DFT results

crystal & system & theory & remark & result \\
\hline
Si0.5Ge0.5(100)-(2×1), with one F on each dimer atom & etch step F2(g) → F (on a further Ge and a further Si) + F (on the site's neighbour Si), with the surface's Ge-Si parted (the first reaction of F2 near the Ge-Si dimer bond of (*Ge)(*Si)(*SiF)GeF), at a site with one Ge that starts bonded to F at 1.75, Si at 2.40, Si at 2.47 and Ge at 2.44 Å, 1.22 nm² cell & HSE06-D3(BJ)//r²SCAN+rVV10 & its k-points omit Γ, so the gap may be too wide; one random arrangement of the alloy & calculated electronic gap of the starting thin slab model, counting surface states 1.82 eV; E$_{HOMO}$ − E$_{vac}$ of the slab before reaction -7.38 eV; lowest unoccupied level of the slab relative to the vacuum level before reaction -5.55 eV; calculated E$_{gap}$ (thin slab, incl. surface states, products adsorbed) 1.63 eV \\
pristine β-Si$_3$N$_4$(10-10) & etch step CCl4(g) → CCl3 (near the surface, with no covalent bond to it) + Cl (on 1 Si), with the surface's N-Si and N-Si parted (CCl4 breaking its C-Cl bond), in-plane cell area of 1.32 nm² & HSE06-D3(BJ)//r²SCAN+rVV10 & a lower product lies off this path; its electronic state is in doubt & calculated E$_{gap}$ (thin slab, incl. surface states, products adsorbed) 0.86 eV \\